Computed values

Q: What does DFT (LDA) give for the Hf<sub>2</sub>Sb(001) surface (I4/mmm) (slab thickness = 14.2 Å) (remark: doubtful: it includes the strain energy of another functional's geometry)?
A: The γ<sub>surf</sub> is 2.6 J m-2.

Q: What does PET-OMat-S (machine-learned potential) give for Pd<sub>6</sub>NbTa (P-6m2)?
A: The transverse sound velocity v<sub>t</sub> of the polycrystalline aggregate is 2.598 km/s and the Debye temperature derived from elastic moduli is 346.9 K.

Q: What does DFT (r2SCAN) give for Fe substituting for Pt in Pt6Ga8Ge (R-3) (1 in 12)?
A: The electronic density of states near the Fermi level (within about 0.4 eV) is 0.245 states/eV per atom.

Q: What does DFT (r2SCAN) give for the TiGeN<sub>2</sub>O(010) surface (Cc) (slab thickness = 12.0 Å)?
A: The ionization potential is 5.4 eV.